First-principles data

NbIr (P4/mmm), -2.4% biaxial strain in the (100) plane by HSE06 => calculated energy band gap 0.00 eV [experiment: unstrained NbIr (phase not stated): band gap 0 eV (a metal, no gap)]
BNH5I (Cmc21) by r2SCAN+rVV10 => 50th-percentile optical transition energy 8.294 eV
tetragonal Ta5V3 (P4/mmm) by PET-OMat-S (machine-learned potential) => bulk modulus 176 GPa
orthorhombic Si2CN4 (Aea2), [010] axis strained uniaxially by +0.5% by DD-RSH-CAM => calculated min. direct gap 7.494 eV
TiOI2 (R3m) by rev-vdW-DF2 => c33 40.65 GPa, c44 7.10 GPa, Poisson's ratio νH in the Hill approximation 0.338
orthorhombic BaSeCl (Immm) by PET-MAD-S 1.6 (machine-learned potential) (remark: doubtful: the cell is unstable against strain in DFT) => bulk modulus 27 GPa
trigonal Al2CuNi3Hf2 (P3m1), under 9 GPa by PBEsol => mean atomic volume 13.5 Å³ per atom
monoclinic MoZnO4 (P2/c) by r2SCAN (remark: doubtful: two programs disagree under PBEsol) => extinction coefficient at 193 nm 0.876
orthorhombic Ga2NiSr (Cmcm) by SevenNet-l3i5 (machine-learned potential) => frequency of the lowest Γ-point optical mode (negative values denote imaginary frequencies) 41.99 cm^-1
trigonal CoAgRu (P3m1) by PBEsol => calculated energy band gap 0.00 eV
K3AsP2 (C2/c), +1.6% uniaxial strain along [100], other dimensions held by DD-r2SCANH => calculated energy band gap 1.49 eV
hexagonal CuNb6P2 (P-62m) by r2SCAN => frequency of the lowest Γ-point optical mode (negative values denote imaginary frequencies) -79.13 cm^-1
cubic Laves phase Pt2Pu by PBEsol (remark: doubtful: the average over energy may be far from the value at the Fermi level itself, and can even change the other way) => average DOS within approximately ±0.2 eV of the Fermi level 2.665 states/eV per atom
triclinic C16H11IO (P1), under 2 GPa by PET-OMAD-S+D3(BJ) (machine-learned potential) => mean atomic volume 9.0 Å³ per atom
tetragonal CrTi2 (I4/mmm) by MACE-MPA-0 (machine-learned potential) (remark: without LO-TO splitting) => highest phonon wavenumber at q = 0 (without LO–TO splitting) 224 cm^-1
tetragonal Ni5FeAs (P4/mmm), under 2.5 GPa by PBEsol => total magnetic moment per atom 0.67 μ_B/atom
tetragonal WZr2Si2 (P4/mbm), +2.4% (001) biaxial strain by rev-vdW-DF2 => mean atomic volume 17.4 Å³ per atom
tetragonal Al4AgCuNi6 (I4/mmm) by LDA (VWN) => calculated energy band gap 0.00 eV
tetragonal Cd4Rh2Mn (P4/mmm), keeping the MnRh2Ga4 lattice by LDA => average DOS within approximately ±0.4 eV of the Fermi level 0.583 states/eV per atom, max. atomic spin moment ms 3.057 μ_B
Ir2As3N (P21) by SevenNet-l3i5 (machine-learned potential) (remark: doubtful: it relaxed to a cell whose proportions differ from the given one's by over 8%) => heat of formation 0.01 eV/atom
Pb5SSe4 (C2/m) by PET-MAD-S 1.6 (machine-learned potential) => frequency of the lowest Γ-point optical mode (negative values denote imaginary frequencies) 34.98 cm^-1
monoclinic Cu2PdK2Cl8 (C2/m) by HSE06 (remark: doubtful) => electron effective mass m* 2.39 m0
hexagonal CuSrSb (P6_3/mmc) by PBEsol => average DOS within approximately ±0.2 eV of the Fermi level 0.175 states/eV per atom
rhombohedral UKF6 (R-3) by SevenNet-0 (machine-learned potential) => frequency of the lowest Γ-point optical mode (negative values denote imaginary frequencies) 49.84 cm^-1